## Sr5Sn4O13 in the Ruddlesden-Popper structure, zero-stress Cmc2_1 structure, axes as in the ideal tetragonal RP cell, a ≤ b
LDA results
remark: not checked against measurements
site-averaged Sn polar displacement δa: 0.003 Å
polar displacement parallel to b averaged over tin sites: 0.003 Å
average polar shift of Sn in the c direction: 0.000 Å
ionic dipole moment per unit volume from formal charges: 2.3 μC/cm²